First-principles data

When SrAg5 (#216) (on the lattice of LaAg5) is calculated with GGA-PBEsol, the λ_ep is 0.268 and the electronic mean free path at T = 300 K is 12.90 nm.
When Sr2AgAl (#38) is calculated with r²SCAN, the λ_ep is 0.442 and the electronic mean free path at T = 300 K is 5.434 nm.
We ran GGA-PBEsol on ScNb5 (#65) (remark: doubtful) and found that its λ_ep is 1.938 and its electronic mean free path at T = 300 K is 1.058 nm.
When TiNbB4 (Pmmm) (1 + 1 superlattice) is calculated with GGA-PBEsol, the λ_ep is 0.289 and the electronic mean free path at T = 300 K is 16.81 nm.
When Zr2MgAl (Pmmm) is calculated with r²SCAN, the λ_ep is 0.401 and the electronic mean free path at T = 300 K is 4.559 nm.
We ran r²SCAN on IrCuAl2 (#67) (remark: doubtful) and found that its λ_ep is 0.186 and its electronic mean free path at T = 300 K is 59.98 nm.
We ran r²SCAN on TiMoNbIr (#216) and found that its λ_ep is 0.416 and its electronic mean free path at T = 300 K is 8.570 nm.
When SrAu2 (#227) (on the lattice of SrPd2) is calculated with r²SCAN, the λ_ep is 0.479 and the electronic mean free path at T = 300 K is 5.543 nm.
We ran r²SCAN on Y2ZnAl (Fm-3m) and found that its λ_ep is 0.274 and its electronic mean free path at T = 300 K is 6.888 nm.
When SrAg2GaSn (#44) is calculated with r²SCAN, the λ_ep is 0.633 and the electronic mean free path at T = 300 K is 5.085 nm.
When W2IrPt (#47) is calculated with r²SCAN, the λ_ep is 0.644 and the electronic mean free path at T = 300 K is 7.052 nm.
We ran GGA-PBEsol on Sr2Ag3 (#71) (on the lattice of Sr2Pd3) and found that its λ_ep is 0.251 and its electronic mean free path at T = 300 K is 10.34 nm.
When Li3Te (#221) (on the lattice of Ag3Te) is calculated with GGA-PBEsol, the λ_ep is 0.200 and the electronic mean free path at T = 300 K is 14.26 nm.
When YTiAl4 (#216) (on the lattice of YScAl4) is calculated with r²SCAN, the λ_ep is 0.126 and the electronic mean free path at T = 300 K is 12.46 nm.
When Ti3P (#223) is calculated with GGA-PBEsol (remark: doubtful), the λ_ep is 1.568 and the electronic mean free path at T = 300 K is 0.808 nm.
We ran r²SCAN on BaSi (#62) (remark: doubtful) and found that its λ_ep is 0.135 and its electronic mean free path at T = 300 K is 12.91 nm.